According to r2SCAN+rVV10, Pb$_7$SnTe$_8$ (Fm-3m) has an incompressibility of 45 GPa.

At the r2SCAN+rVV10 level, Ca$_2$SBr$_2$ (P-3m1) shows an incompressibility of 25 GPa.

According to r²SCAN, Ni$_2$N (P4/mmm) has an incompressibility of 248 GPa.

According to r²SCAN, V$_3$CrFe$_2$ (P4/mmm) has an incompressibility of 114 GPa.

At the r²SCAN level, C14 ZrAl$_2$ (P6$_3$/mmc) shows an incompressibility of 122 GPa.

At the r2SCAN+U level, Cu2WO5 (C2/m) shows an incompressibility of 65 GPa.

At the r²SCAN level, Bi$_3$RhZrIr$_3$O$_{14}$ (C2/m) shows an incompressibility of 215 GPa.

According to r2SCAN+U, BeV$_4$O$_9$ (P4/n) has an incompressibility of 127 GPa.

At the r2SCAN+U level, LiV$_8$O$_{12}$ (Cc) shows an incompressibility of 164 GPa.

According to r²SCAN, Hf$_2$TiNbGa$_2$ (P-3m1) has an incompressibility of 134 GPa.

At the r²SCAN level, CoPt$_4$Zn$_5$ (P4/m) shows an incompressibility of 182 GPa.

At the r²SCAN level, Rb$_2$ThIrO$_6$ (P6$_3$mc) shows an incompressibility of 78 GPa.

At the r2SCAN+rVV10 level, PS$_3$ (C2) shows an incompressibility of 15 GPa.

At the r²SCAN level, W$_6$Co$_7$ (R-3m) shows an incompressibility of 249 GPa.

According to r2SCAN+rVV10, HgCd4Te5 (R3m) has an incompressibility of 43 GPa.

According to r2SCAN+U, Cu$_5$O$_4$ (P4/mbm) has an incompressibility of 148 GPa.

At the r²SCAN level, MgCo$_2$Sn (Fm-3m) shows an incompressibility of 99 GPa.

At the r2SCAN+D4 level, As$_2$PoTe$_2$ (R-3m) shows an incompressibility of 30 GPa.

According to r²SCAN, CuAlBPN$_4$ (I-4) has an incompressibility of 268 GPa.

At the r2SCAN+U level, Li4Ni3Pd3Nb2O16 (Cm) shows an incompressibility of 140 GPa.

At the r²SCAN level, Fe$_3$GaSn$_2$ (P6/mmm) shows an incompressibility of 107 GPa.

According to r2SCAN+U, KCr$_3$O$_8$ (C2/m) has an incompressibility of 34 GPa.

At the r2SCAN+U+rVV10 level, CuMn2WO6 (P1) shows an incompressibility of 119 GPa.

According to r2SCAN+rVV10, Pr5As2O10Cl (C2/m) has an incompressibility of 100 GPa.